DFT results

LDA gives ZnPd5(10-10) [No. 189] (8.2 Å film) a work function of 4.90 eV.

r2SCAN predicts that the (11-20) surface of BaSc2S3 [P-3m1] (3.8 Å film) has a work function of 2.11 eV.

HSE06 predicts that the (10-10) surface of La3RhNi2Sn3 [P-62m] (19.2 Å film) has a work function of 2.61 eV.

r2SCAN+rVV10 predicts that an ultrathin sheet of SbVS4 [No. 10] (1 layer) has a work function of 5.78 eV.

HSE06 gives AlZnPdRh(110) [No. 99] (10.7 Å film) a work function of 4.77 eV.

LDA predicts that ZnPtTi4(101) [No. 123] (8.9 Å film) has a work function of 3.48 eV.

HISS predicts that AlCu2Pt(100) [No. 119] (7.5 Å film) has a work function of 4.60 eV.

r2SCAN+SOC predicts that the (10-10) surface of Sc4RhPd2Ga [R-3m] (5.3 Å film) has a work function of 3.39 eV.

HSE03 gives CuRuCaSi2(100) [No. 119] (9.9 Å film) a work function of 4.00 eV.

r2SCAN predicts that RhZr2Mg(110) [No. 99] (9.1 Å film) has a work function of 3.89 eV.

PBEsol gives the (100) surface of CaCo2SiP [I4mm] (5.7 Å film) a work function of 3.95 eV.

r2SCAN+SOC gives the (100) surface of Ba4Sr2Ca3 [C2/m] (9.4 Å film) a work function of 2.28 eV.